First-principles data

r²SCAN+rVV10 with HSE06 band edges gives Fm-3m NaBr(100) on Pm-3m UO3(100) an Ev(NaBr) - Ev(UO3) of 0.0915 eV and an Ec(NaBr) - Ec(UO3) of 3.09 eV. r²SCAN+rVV10 with HSE06 band edges predicts that graphite/single-layer HfSe2 (remark: this method failed a lab check: a barrier's change between two contacts, against spectra) has an n-type Schottky barrier height of 0.217 eV and a p-type Schottky barrier height of 0.919 eV. r²SCAN+rVV10 predicts that Fm-3m Au(110) on F-43m ZnSe(110) (remark: this method failed a lab check: work of separation) has an interface separation energy of 0.877 J m⁻². r²SCAN+rVV10 with HSE06 band edges gives tetragonal AlInP2(100) [zincblende (110)] covered by cubic Mg2Sn(110) an Ev(Mg2Sn) - Ev(AlInP2) of 1.37 eV and an Ec(Mg2Sn) - Ec(AlInP2) of -0.773 eV. r²SCAN+rVV10 gives the 2D heterostructure BiITe/MoS2 an interlayer adhesion energy of 14.2 meV/Å², a vertical distance between the layers of 3.54 Å and an interfacial dipole of -0.0893 eV. r²SCAN+rVV10 gives F-43m ZnSe(110) on Pm-3m SrTiO3(110), fit 4 an interface separation energy of 0.439 J m⁻², a minimum distance across the interface d_min of 2.00 Å and an interfacial dipole of 1.06 eV. r²SCAN+rVV10 predicts that Ima2 Ba2In2O5(100) on F-43m InP(100) has a minimum distance across the interface d_min of 1.57 Å and an interfacial dipole of -1.97 eV. r²SCAN+rVV10 gives tetragonal PbTiO3(100) grown on cubic Ge(100) a minimum distance across the interface d_min of 1.97 Å and an interfacial dipole of -0.911 eV. HSE06 + SOC gives the GaP/AlP heterojunction, (001) orientation, at the in-plane lattice constant of Al0.5Ga0.5P an Ec(AlP) - Ec(GaP) of -0.570 eV, an Ev(GaP) - Ev(AlP) of 0.615 eV, a calculated band gap of GaP of 2.18 eV and a calculated band gap of AlP of 2.23 eV. When the interface of AlP with GaP (zincblende) is measured, the valence band offset is 0.55 eV (GaP's edge is the higher). r²SCAN+rVV10 predicts that orthorhombic Ca2SiO4(100) grown on hexagonal ZnO(10-10) has an interface separation energy of 1.80 J m⁻², a minimum distance across the interface d_min of 2.02 Å and an interfacial dipole of -2.33 eV. r²SCAN+rVV10 gives orthorhombic Ti6Ge5(010) grown on monoclinic As2Te3(100) (remark: this method failed a lab check: work of separation) an interface separation energy of 2.07 J m⁻². r2SCAN predicts that scandium disilicate (P2_1/c) has a magnetic moment per atom of 0.00 μB/atom.